Computed values

Within DFT-LDA, the neutral point defect In_{Al} (site 1 of 2) in InAl2GaS6 [R3] (30-atom simulation cell) is found to have a mean radial shift ⟨Δr⟩ of the defect's first neighbours (negative if inward) of 0.131 Å and a max. displacement of host atoms of 0.173 Å.

HfZrCl8 [P2] was studied in TASK (remark: doubtful), where its reciprocal of the direction-averaged inverse hole effective mass equals 2.376 m₀.

Sr4Hf3ZrO12 [P4/m] was studied in DFT (PBEsol), where its mass per unit volume equals 7.184 g/cc, its average nearest-neighbour interatomic distance equals 2.170 Å, its cell parameter a equals 5.717 Å, its c-axis length equals 8.270 Å, its mean separation ⟨d⟩ between hafnium and its 6 closest neighbors equals 2.066 Å and its mean separation ⟨d⟩ between zirconium and its 6 closest neighbors equals 2.083 Å.

Within DFT (PBE), a sheet of Ta2NiSe5 [Cmcm] (2 layers) is found to have an E_vac − E_F of 4.9 eV.

Y2LuScO6 [R3] was studied in DFT (PBEsol) (remark: doubtful), where its conduction-band effective mass equals 0.53 m₀.

A (11-20)-oriented surface of Al2PAs [P3m1] (film thickness 5.9 Å) was studied in DFT (PBE), where its ionization potential equals 5.7 eV.

The (11-20) surface of Cd2SSe [R3m] (8.4 Å film) was studied in DFT (PBEsol), where its electron affinity equals 4.3 eV.

The neutral point defect v_{Al} (site 1 of 2) in dhcp Al (36-atom simulation cell) was studied in SCAN, where its near-Fermi-level density of states (DOS, window half-width ≈ 0.4 eV) equals 0.405 states/eV per atom.